Computed values

Within DFT (r2SCAN), Sc5Ta2C6F2 (space group R-3m) is found to have a G of 83 GPa and a Young's modulus E of 198 GPa.

Within r²SCAN+rVV10, rhombohedral Cd6HgTe7 (space group #146) is found to have a G of 14 GPa and a Young's modulus E of 37 GPa.

orthorhombic Al2CuLiSe4 (space group #17) was studied in r²SCAN+rVV10, where its G equals 25 GPa and its Young's modulus E equals 66 GPa.

monoclinic Ti24CsO6N21 (space group #12) was studied in DFT (r2SCAN), where its G equals 60 GPa and its Young's modulus E equals 157 GPa.

Within DFT (r2SCAN), orthorhombic Sn3Mn4 (space group #62) is found to have a G of 47 GPa and a Young's modulus E of 112 GPa.

Within DFT (r2SCAN), Sr3Ga2Ge4O14 (space group P321) is found to have a G of 56 GPa and a Young's modulus E of 144 GPa.

orthorhombic GaZn3NaTeSe4 (space group #19) was studied in r²SCAN+rVV10, where its G equals 26 GPa and its Young's modulus E equals 66 GPa.

monoclinic BeNa2SiSe4 (space group #7) was studied in DFT (r2SCAN), where its G equals 17 GPa and its Young's modulus E equals 44 GPa.

BaCa(CO3)2 (space group P21/m) was studied in DFT (r2SCAN), where its G equals 30 GPa and its Young's modulus E equals 77 GPa.

Within DFT (r2SCAN), tetragonal Ti36AlN40 (space group #75) is found to have a G of 193 GPa and a Young's modulus E of 470 GPa.

NbSe2Br2 (space group P-1) was studied in r²SCAN+rVV10, where its G equals 16 GPa and its Young's modulus E equals 40 GPa.

orthorhombic InAc5As4 (space group #63) was studied in r²SCAN+rVV10, where its G equals 33 GPa and its Young's modulus E equals 84 GPa.